We ran optB88-vdW//rev-vdW-DF2 on the reaction OH* → H* + O* on Mo/Si-terminated tetragonal MoSi2(110) (remark: the same calculation in rev-vdW-DF2 missed its lab check) and found that its activation energy from the adsorbed reactant is 0.77 eV. When splitting of chemisorbed SiH3Br into adsorbed SiH3 and a bromine adatom on Si-terminated TaSi2(10-12) is calculated with rev-vdW-DF2 (remark: this method missed its lab check; it probably has a faster way to split), the activation energy from the adsorbed reactant is 0.29 eV and the TS energy vs. gas-phase reactant is -0.07 eV. We ran rev-vdW-DF2 on the dissociation step *Mo(CH2CHCH2)(CO)2 → *Mo(CH2CHCH2)(CO) + *CO on the (321) facet of Mo (remark: this method missed its lab check; the saddle has no imaginary mode on a rigid slab) and found that its activation energy from the adsorbed reactant is 0.52 eV. We ran r2SCAN+rVV10//rev-vdW-DF2 on the decomposition of adsorbed AlCp(N(CH3)2)2 to adsorbed AlCp(N(CH3)2) and adsorbed N(CH3)2 on the Al/Sc-terminated (111) surface of Al3Sc (remark: the same calculation in rev-vdW-DF2 missed its lab check) and found that its activation energy from the adsorbed reactant is 0.63 eV and its TS energy vs. gas-phase reactant is -1.56 eV. When the reaction Me-amd* → CH3NC(CH3)NCH2* + H* on Ru(0001) (Me-amd: N,N'-dimethylacetamidinate) is calculated with optB88-vdW//rev-vdW-DF2 (remark: the same calculation in rev-vdW-DF2 missed its lab check), the activation energy from the adsorbed reactant is 0.54 eV. When the cleavage of adsorbed TiNBr3 into adsorbed TiBr3 and one N adatom on the (N,Ti)-terminated (100) face of TiN is calculated with RPBE//rev-vdW-DF2 (remark: the saddle has no imaginary mode on a rigid slab), the activation energy from the adsorbed reactant is 2.58 eV. We ran rev-vdW-DF2 on the splitting of cyclo[C(CH2CH3)(SiI3)CHCHCHCH] into cyclo[C(CH2CH3)(SiI2)CHCHCHCH] and atomic iodine on silicon-terminated IrSi(011) (all species adsorbed, axes b < a < c) (remark: this method missed its lab check) and found that its activation energy from the adsorbed reactant is 1.05 eV and its TS energy vs. gas-phase reactant is -0.85 eV. When the reaction Al(N(CH3)2)2* → Al(N(CH3)2)* + N(CH3)2* on Al-terminated Al3Ta(110) is calculated with optB88-vdW//rev-vdW-DF2 (remark: the same calculation in rev-vdW-DF2 missed its lab check), the activation energy from the adsorbed reactant is 1.02 eV. When *SiClN(C(CH3)(NCH3))(CH3) → *Me-amd + *SiCl on RuSi(110) (CsCl type, Ru/Si-term.) (Me-amd: N,N'-dimethylacetamidinate) is calculated with optB88-vdW//rev-vdW-DF2 (remark: the same calculation in rev-vdW-DF2 missed its lab check), the activation energy from the adsorbed reactant is 0.53 eV. We ran RPBE//rev-vdW-DF2 on Mo(NH3)(CO)3* → Mo(NH3)(CO)2* + CO* on the Mo/N-terminated β-Mo2N(001) surface (remark: only an estimate, as no saddle converged) and found that its activation energy from the adsorbed reactant is 0.28 eV. We ran optB88-vdW//rev-vdW-DF2 on the decomposition of surface-bound CH2CHCH2 to surface-bound CH2CHCH and hydrogen adatom on Rh(211) (remark: the same calculation in rev-vdW-DF2 missed its lab check) and found that its activation energy from the adsorbed reactant is 0.76 eV. When splitting of chemisorbed MoO2Cl2 into adsorbed MoO2Cl and a chlorine adatom on Si-terminated Mo5Si3(110) is calculated with r2SCAN+rVV10//rev-vdW-DF2 (remark: the same calculation in rev-vdW-DF2 missed its lab check; the barrier may be too low, as DFT didn't follow the whole path; it probably has a faster way to split), the activation energy from the adsorbed reactant is 0.54 eV and the TS energy vs. gas-phase reactant is -2.49 eV. We ran r2SCAN+rVV10//rev-vdW-DF2 on the reaction AlI* → Al* + I* on Al-terminated γ-TiAl(110) (remark: the same calculation in rev-vdW-DF2 missed its lab check; the energy of spin polarization is rev-vdW-DF2's; the slab's lower magnetic state isn't used) and found that its activation energy from the adsorbed reactant is 0.95 eV and its TS energy vs. gas-phase reactant is -2.00 eV. When the decomposition of surface-bound CH3CHOH to surface-bound CH3CHO and hydrogen adatom on Ir(111) is calculated with optB88-vdW//rev-vdW-DF2 (remark: the same calculation in rev-vdW-DF2 missed its lab check), the activation energy from the adsorbed reactant is 0.71 eV. We ran optB88-vdW//rev-vdW-DF2 on SiH3SiH dissociation into SiH3 and SiH on the Si-terminated (011) surface of MnP-type RhSi (lattice axes b < a < c) (remark: the same calculation in rev-vdW-DF2 missed its lab check) and found that its activation energy from the adsorbed reactant is 0.57 eV. When the reaction CH2C(O)CHCC* → CCCHCO* + CH2* on Si-terminated CoSi2(111) is calculated with optB88-vdW//rev-vdW-DF2 (remark: the same calculation in rev-vdW-DF2 missed its lab check), the activation energy from the adsorbed reactant is 1.38 eV. When the reaction CH4* → CH3* + H* on Si-terminated C54-TiSi2(111) is calculated with r2SCAN+rVV10//rev-vdW-DF2 (remark: the same calculation in rev-vdW-DF2 missed its lab check), the activation energy from the adsorbed reactant is 1.44 eV and the TS energy vs. gas-phase reactant is 1.31 eV. When the reaction Co(CH3CH(CH2)CH3)Cl* → CoCl* + CH3CH(CH2)CH3* on Al/Co-terminated CoAl(110) is calculated with optB88-vdW//rev-vdW-DF2 (remark: the same calculation in rev-vdW-DF2 missed its lab check; the program warned about an electronic state), the activation energy from the adsorbed reactant is 0.18 eV. We ran r2SCAN+rVV10//rev-vdW-DF2 on bond scission in adsorbed CH2CCHC(CH2)O yielding CH2CCHCCH2* + O* on the Ni/Si termination of NiSi(010) (Miller indices for b < a < c) (remark: the same calculation in rev-vdW-DF2 missed its lab check) and found that its activation energy from the adsorbed reactant is 1.16 eV. We ran r2SCAN+rVV10//rev-vdW-DF2 on the decomposition of surface-bound CH3CCHC to surface-bound CH2CCHC and hydrogen adatom on Co(0001) (remark: the same calculation in rev-vdW-DF2 missed its lab check) and found that its activation energy from the adsorbed reactant is 0.57 eV. When hydrogen transfer from adsorbed CCHCHCHCHC to the Si-terminated TiSi(210) surface (b < c < a setting) to form adsorbed CCHCHCHCC is calculated with rev-vdW-DF2 (remark: this method missed its lab check), the activation energy from the adsorbed reactant is 1.33 eV. We ran r2SCAN+rVV10//rev-vdW-DF2 on the splitting of cyclo[CH(SiH)CHCHCHCH] into cyclo[CH(Si)CHCHCHCH] and atomic hydrogen on silicon-terminated PtSi(011) (all species adsorbed, axes b < a < c) (remark: the same calculation in rev-vdW-DF2 missed its lab check) and found that its activation energy from the adsorbed reactant is 0.57 eV. When the reaction Ru(cyclo[C(CHCH3)CHCHCHCH])(EtCp)* → Ru(EtCp)* + cyclo[C(CHCH3)CHCHCHCH]* on Al-terminated RuAl(100) is calculated with RPBE//rev-vdW-DF2 (remark: a bond is so stretched that an adsorbate may be little more than its pieces), the activation energy from the adsorbed reactant is 0.02 eV. We ran RPBE//rev-vdW-DF2 on the reaction cyclo[CH2CHCHCH2CHCHCHCH]* → cyclo[CH2CHCHCHCHCHCHCH]* + H* on Cu(111) (remark: the reactant is unbound in this method, so this means little) and found that its activation energy from the adsorbed reactant is 0.65 eV.